alpha-quartz SiO2 (space group P3221), C on O's site next to a vacancy of O, net spin 1 μB at charge +1 and 2 μB at charge 0
functional: HISS
remark: the spin is unsure; a lower electronic state was found; such values missed their lab check
Franck–Condon energy EFC in final charge state +1, from the ground-state geometry of initial charge state 0: 2.34 eV
Huang-Rhys parameter for charge state +1, from the relaxed geometry of charge state 0: 62
effective phonon energy ħΩ in charge state +1, along the +1/0 configuration coordinate: 34 meV
Franck–Condon energy EFC in final charge state 0, from the ground-state geometry of initial charge state +1: 3.08 eV
Huang-Rhys parameter for charge state 0, from the relaxed geometry of charge state +1: 60
effective phonon energy ħΩ in charge state 0, along the +1/0 configuration coordinate: 48 meV

aluminum-doped tetragonal Hf0.25Zr0.75O2 (space group P42/nmc) with Al on 12.5% of its cation sites and compensating vacancies on 3.12% of its O sites, zero stress, one Zr21Hf7Al4O62 special quasirandom structure (SQS)
functional: HSE06 on r2SCAN+rVV10 geometries
remark: the same calculation in r2SCAN+rVV10 missed its lab check; a more distorted form of the stress-free polar phase is lower; the tetragonal cell is distorted, and is tetragonal only on average
relative energy with respect to the ferroelectric Pca2_1 phase: -57.0 meV per formula unit

In-Ga-O in the amorphous phase (In:Ga at. ratio 1:2), O atom (bonded to 2 In and 1 Ga at 1.83 to 2.18 Å), non-defective cell, melt-quench realization 7
functional: HSE06 on r2SCAN geometries
remark: such values missed their lab check; a learned potential made the glass
oxygen-17 quadrupolar coupling C_Q: 5.77 MHz

an O vacancy near the interface of orthorhombic Hf0.5Zr0.5O2(100) on amorphous Al2O3, 5.1 Å into the amorphous Al2O3 from interface 1, total charge +1, reaction: H in the O vacancy → the vacancy + H on a nearby anion
functional: HSE06 + transition-state theory with a kT/h prefactor
remark: one path at one site in one model; an end point may not be fully relaxed; not checked against measurements
log10(kf/s⁻¹) with zero-point energy correction at 125 °C: -24.5
log10(kf/s⁻¹) with zero-point energy correction at 400 °C: -9.0
log10 of the backward rate constant in s⁻¹, including ZPE correction, at 125 °C: 11.0
log10 of the backward rate constant in s⁻¹, including ZPE correction, at 400 °C: 12.0